DFT results

Task: estimate the DFT (r2SCAN) result for MgSnGe2N4 [Cm] (at 5 GPa).
Answer: hole effective mass mh* harmonically averaged over directions 0.809 mₑ

Q: What does DFT-PBE give for cadmium hafnate [#155]?
A: The hole effective mass mh* harmonically averaged over directions is 1.562 mₑ.